Simulation summary

[transition-state theory on rev-vdW-DF2//r2SCAN+rVV10] amorphous HfO2 with 6.7 OH per nm², reaction O-H* + HfCpCl3 → O-HfCl3* + CpH (HfCpCl3 = trichloro(cyclopentadienyl)hafnium) at a full inhibitor layer of aniline (bound by aniline + OH* → C6H6N* + H2O; 4.2 per nm²), 1.19 nm² cell, gas at 10 Pa (remark: not checked against measurements; a surface atom is drawn up, over an unknown barrier; from a constrained structure, not a true saddle; one patch of a glass that a learned potential made; the inhibitors move aside, over an unknown barrier; with estimated vibrations): log10 of the first-order rate constant for reaction of the adsorbed species, in s⁻¹, at 250 °C = -22.0